Simulation summary

Mo2SeS3, 2D slab | LDA (remark: doubtful) | ionization energy: 6.24 eV
YMn2B2 (I4/mmm) | r2SCAN | density of states within about 0.4 eV of the Fermi energy: 0.449 states/eV per atom | spin polarisation in the vicinity of the Fermi level: -17.94 % | maximum spin magnetic moment on a single atom: 2.207 μ_B
NiCu5 (P-3m1), (11-20) face, 3.8 Å thick | HSE12s | net magnetization: 0.17 μB per atom
Sr2Pt4Ga3Sn (P-4m2), Pb_Sn center, site fraction 1/4 | r2SCAN | energy of substitution: 0.77 eV
LaNi2Ga (R-3m), (10-10) face, 12.0 Å thick | PBEsol | E_surf: 1.66 J m-2
TiPt4Ni3Si8 (Pm) | r2SCAN | unit-cell parameter a: 5.977 Å | b lattice parameter: 3.487 Å | lattice parameter c: 10.81 Å
Ba2BiNbO6 (R3), V_O (q = 0) center (3-fold site), 30 atoms per supercell | PBEsol | average nearest-neighbor outward relaxation at the defect site: 0.062 Å | max. displacement of host atoms: 1.491 Å
TiRu3P2 (Pmc21), (010) surface, 13.6 Å film | r²SCAN+D3(BJ)-ATM | E_surf: 2.62 J m-2
Mg4Zr2Ag3AuGa4 (Pm) | PBEsol | formation energy from the elements: -0.34 eV atom⁻¹
V3B3C (Cmcm), (001) face, 4.4 Å thick | r²SCAN+D3(BJ) | E_surf: 4.15 J m-2
Pb3SnO (Pm-3m) | r2SCAN | atomic volume: 25.7 A^3/atom
GaAl2C (P6_3/mmc), Sn_Al center, site fraction 1/36 | HSE06 | density of states within about 0.4 eV of the Fermi energy: 0.138 states/eV per atom
Na2B2Se7 (P-1), V_Se (q = 0) center (site 2 of 4), 44 atoms per supercell | HSE06 | max. displacement of host atoms: 1.157 Å
GdAg2 (I4/mmm), La substituting for Gd, 1 in 9 | PBEsol | energy of substitution: 0.33 eV
Zr4NbN5 (R-3m), H_i (q = 0) center, 30 atoms per supercell | WC | density of states within about 0.4 eV of the Fermi energy: 0.322 states/eV per atom
Hg4SiSe6 (Cc), V_Si (q = 0) center, 44 atoms per supercell | HSE06 | computed largest eigenvalue gap in the neighborhood of the Fermi level: 0.829 eV | computed E_LUMO − E_HOMO: 0.829 eV
Fe7GaAl4 (P-3m1) | PET-OMat-S (machine-learned potential) | G_H: 58.75 GPa | polycrystalline Young's modulus (Hill): 151.4 GPa | elastic stiffness c11: 242.4 GPa | elastic stiffness c12: 69.22 GPa | elastic stiffness c13: 44.73 GPa | elastic stiffness c33: 271.6 GPa
SrCaO4 (C2/m), (010) surface, 7.1 Å film | HISS | computed energy gap: 4.39 eV
Y2SiS (I4_1/amd), (001) face, 11.3 Å thick | r²SCAN+SOC | work function Φ: 3.82 eV
Tl2ZrBr6, film, in (001) orientation,, thickness t ≈ 12 Å (ordered-cell indices) | TM | electron affinity (EA): 3.93 eV
GdDyV2O8 (I-4m2) | r2SCAN | atomic volume: 13.5 A^3/atom
Cs2ThI6 (P-3m1) | PET-MAD-S 1.6+D3(BJ) (machine-learned potential) | atomic volume: 47.0 A^3/atom
BaIr2Sn2 (I4/mmm), (101) face, 8.3 Å thick | r2SCAN | work function Φ: 3.63 eV
CdHg6ZnSe8 (P-42m) | AM05 | computed E_LUMO − E_HOMO: 0.000 eV